Calculated properties

1. LiBeN [#14], Co substituting for Li (CoLi): r2SCAN with HSE06 band edges number of singly occupied orbitals in the +2 charge state 4, number of singly occupied orbitals in the +1 charge state 3, number of singly occupied orbitals in the 0 charge state 2, number of singly occupied orbitals in the -1 charge state 1
2. C6H3Li2N3O7 (10-1) surface [#4], H (out of LiH) termination above H (out of NH), CO (out of LiCO2N), CH, half a layer of O, LiON (out of LiCO2N), C, O, N (out of NH), CON, Li (out of LiH) and O, from the bulk band edges: r2SCAN+rVV10 ionization energy 6.6 eV
3. CuAu-I ordered In0.5Ga0.5As [#115], As antisite on the In site (AsIn): r2SCAN+rVV10 with HSE06 band edges (remark: further charges may be stable) full width at half maximum of the emission band at 300 K for electron capture at charge +2 0.23 eV
4. baddeleyite (zirconium dioxide), F-N pair (F_i–N_O): DFT-r2SCAN (remark: N_O–F_i(0) can rearrange into a lower defect; N_O–F_i can rearrange into a lower defect) E(0/2-) - E_VBM 1.72 eV
5. KZn(BH4)Cl2 (10-1) surface [#11], Cl termination above H and ZnBH2, from the bulk band edges: DFT-r2SCAN electron affinity (EA) 2.7 eV
6. Sr2ZnGe2O7 [P-421m], (101) surface, ending in O (out of GeO) over Sr, O, O, Ge (out of GeO) and O, from the bulk band edges: DFT-r2SCAN electron affinity (EA) 2.5 eV
7. DyMoO4Cl (110) surface [#12], Cl termination above O, from the bulk band edges: DFT-r2SCAN (remark: 4f levels left out) ionization energy 8.6 eV
8. C4H8K2N4NiO10 [P21/c], (11-1) surface, ending in O (out of CHON) over half a plane of C2O2, H2O2, KHO2N, C, CHN (out of CHON) and KHO, from the bulk band edges: r2SCAN+U+rVV10 electron affinity (EA) 2.6 eV
9. Sr3Zn2In4 (010) surface [#12], Sr3Zn2In4 termination above Sr3Zn2In4: DFT-r2SCAN azimuthally averaged tensile surface stress 0.8 N/m
10. cubic silver orthophosphate, neutral missing O atom (VO), μ_O at the O-rich limit: DFT-r2SCAN energy of formation with atoms fixed at their unrelaxed positions 4.01 eV, change in total magnetic moment 0.0 μ_B
11. FrSc(SeO4)2 [#147], F substituting for O (FO), Wyckoff position 2d (1/3, 2/3, 0.13): r2SCAN with HSE06 band edges E(0/-) - E_VBM 3.12 eV, E_CBM - E(0/-) 3.09 eV
12. Ba2La2ZnW2O12 (0001) surface [#148], Ba termination above 3 O, from the bulk band edges: DFT-r2SCAN electron affinity (EA) 0.9 eV